AgTi3S6 (P-31c) by DFT (r2SCAN) -> colour parameter L* 64, color coordinate a* -5, b* (CIELAB color) 9, C* value in CIELAB color space 11
intermetallic ScMgAuIn (F-43m) by DFT (r2SCAN) -> mean atomic volume 20 Å³ per atom
RuO5S (C2/c) by DFT (r2SCAN) -> separation of the two highest valence bands in the VBM spin channel 0.00 eV
lanthanum manganese indium sulfide LaMnInS3 (Pnma) by DFT (r2SCAN) -> computed lowest direct bandgap 1.65 eV
MnVS4 (C2/m) by r2SCAN + spin-orbit coupling -> spin magnetization μ₀M 0.44 T
intermetallic Y2Pt5Cu5 (Pmmm) by DFT (r2SCAN) -> D(E_F) with spin-orbit interaction 0.34 per eV per atom, atomization energy per atom with SOC 5.07 eV/atom
intermetallic CrCuGa2 (P4/mmm) by DFT (r2SCAN) -> Cr–Ga nearest-neighbor distance 2.67 angstrom, Cu–Ga nearest-neighbor distance 2.67 angstrom
intermetallic Zr3Cu3Zn8 (Immm) by DFT (r2SCAN) -> mean atomic volume 15 Å³ per atom
cesium lithium lanthanum chloride CsLiLaCl5 (C2/c) by r2SCAN+rVV10 -> main component V_zz of the EFG tensor at Cs 8.24 ×10²¹ V/m², cesium electric field gradient (EFG) asymmetry parameter 0.09, Cs quadrupolar coupling constant C_Q (absolute value) 0.683 MHz, highest-frequency Cs NQR line 0.146 MHz, main component V_zz of the EFG tensor at Li -0.036 ×10²¹ V/m², lithium electric field gradient (EFG) asymmetry parameter 0.80
uranium aluminum silicide U4Al7Si5 (I4/mmm) by DFT (r2SCAN) -> ε_2 at 0.5 eV excluding the intraband (Drude) term 109, ε_2 at 0.75 eV excluding the intraband (Drude) term 65, ε_2 at 1 eV excluding the intraband (Drude) term 47, ε_2 at 1.25 eV excluding the intraband (Drude) term 36, ε_2 at 1.5 eV excluding the intraband (Drude) term 31, ε_2 at 2 eV excluding the intraband (Drude) term 22
iridium sulfide Ir2S3 (R-3c) by r2SCAN shifted to the HSE06 gap -> computed absorption onset energy minus bandgap 0.17 eV, lowest photon energy with direct absorption coefficient α_dir ≥ 10 μm⁻¹ 2.37 eV, coefficient of direct absorption for 589 nm light 0.00 per μm, ideal solar conversion efficiency of a 0.5 micron thick PV cell without phonon-assisted absorption 16.8 %
gillardite (Cu3NiO6H6Cl2) by hybrid DFT (HSE06) -> computed lowest direct bandgap 3.88 eV